Calculated properties

When Ca at the Al position neighboring Mg at the Al position in AlN (charge 0, spin 1, about Cs symmetry, nucleus: Al with 4 N at 1.87 to 1.88 Å, 4.86 Å from the atom with the most spin, mean of 2 alike) is calculated with r2SCAN on HSE06 geometries (remark: the ground state is unsure), the e²qQ/h of ²⁷Al is 3.91 MHz and the net spin within the atom's Voronoi cell is -0.004 electrons.